Calculated properties

- antiperovskite Sc$_3$AlC [Pm$\bar{3}$m, No. 221]: PBEsol density of states within about 0.4 eV of the Fermi level 0.449 states/eV per atom
- scheelite-type CaZnF$_4$, neutral Zn monovacancy, supercell size: 24 atoms, reference: pure elements: SevenNet-l3i5 (machine-learned potential) formation energy 8.36 eV
- ZnIn$_2$TeSe$_3$ [Cm, No. 8]: PBE+D3(BJ) volume 29.0 Å³ per atom
- MnSTe [Pca2$_1$, No. 29]: MACE-MPA-0 (machine-learned potential) shear modulus (Hill average) 28.29 GPa, Young's modulus (Hill average) 66.32 GPa, Poisson's ratio (Hill average) 0.172, longitudinal speed of sound in a polycrystal 3.508 km/s, transverse speed of sound in a polycrystal 2.207 km/s, elastic Debye temperature 264.5 K
- PtNiTe$_2$ [R3m, No. 160], neutral Te-on-Pt antisite, supercell size: 28 atoms, reference: pure elements: MACE-MPA-0 (machine-learned potential) (remark: doubtful: it includes the strain energy of another functional's geometry) formation energy 1.22 eV
- K$_4$IrO$_4$ [I4/m, No. 87], neutral Ir self-interstitial, supercell size: 36 atoms, reference: pure elements: r²SCAN+D3(BJ) (remark: doubtful: it includes the strain energy of another functional's geometry) formation energy 2.61 eV
- MnCoAlIn [Imma, No. 74]: PBE volume 14.4 Å³ per atom
- cubic SrTiO$_3$, Ca substitutional on Sr, 1/8 substitution: optB86b-vdW (remark: doubtful: it includes the strain energy of another functional's geometry) substitution energy 0.39 eV
- TiO$_2$ [Pnma, No. 62], (001)-oriented surface, 18.0 Å thick: PBEsol electron affinity 3.96 eV [observed: TiO2 (rutile, P42/mnm): electron affinity = 3.9 eV (approximate)]
- TiMoSi$_2$ [P$\bar{6}$m2, No. 187], (010)-oriented surface, 4.4 Å thick: PBEsol surface energy 2.24 J/m²
- KAlMo$_2$O$_8$ [P$\bar{3}$m1, No. 164], (10$\bar{1}$0)-oriented surface, 9.7 Å thick: r²SCAN electron affinity 5.86 eV
- PdSbSe [P213], (001) surface, 9.5 Å film: PBEsol work function 4.75 eV
- ordered Hf$_{0.5}$Ti$_{0.5}$Si$_2$ [C2/m, No. 12], (001)-oriented surface, 19.2 Å thick: PBEsol mean distance to the nearest neighbour 2.498 Å, distance between the film's outermost nuclei 18.15 Å, shortest distance between two atoms 2.351 Å
- Li [Im$\bar{3}$m, No. 229]: PW91 density of states within about 0.4 eV of the Fermi level 0.474 states/eV per atom
- NbMo$_2$CN$_2$ [P3m1, No. 156]: r²SCAN (remark: doubtful: it includes the strain energy of another functional's geometry) formation energy -0.60 eV per atom
- B2 RuAl [Pm$\bar{3}$m, No. 221], (110)-oriented surface, 4.2 Å thick: MACE-MPA-0 (machine-learned potential) surface energy 2.31 J/m²
- ordered NiGe$_{0.25}$Si$_{0.75}$ [R3, No. 146], Pd substitutional on Ni (next to 1 Ge, 6 Ni and 6 Si), 25% Pd doping: PBEsol density of states within about 0.4 eV of the Fermi level 0.397 states/eV per atom
- cubic HgTe [F$\bar{4}$3m, No. 216], (110)-oriented surface, 11.8 Å thick: PBE ionization potential 4.92 eV [observed: HgTe (F-43m): ionisation energy = 5.5 eV (photoelectric threshold)]
- NaMgBO$_3$ [C2/c, No. 15], Si substitutional on B, 1/6 substitution: PBE net spin moment of the cell 1.001 μB, largest spin moment on one atom 0.216 μB
- ordered Ge$_{0.625}$Si$_{0.375}$ [P1, No. 1], neutral Si-on-Ge antisite (site 7 of 10), 32-site supercell, μ_Si at the Si-rich limit: RPBE (remark: doubtful: it includes the strain energy of another functional's geometry) formation energy 0.01 eV
- TiMoS2Te2 [P3m1], Sb substituting for S (next to 3 Mo), 1 in 8: LAK density of states within about 0.4 eV of the Fermi level 0.425 states/eV per atom
- YBiO$_2$Cl$_2$, sheet: PBEsol ionization potential 6.92 eV
- CSi$_2$ [Imm2, No. 44], (100)-oriented surface, 8.0 Å thick: PBE electron affinity 5.04 eV
- Sn2Ge3Si3 [P3m1]: PBE+D3(BJ) formation energy 0.10 eV per atom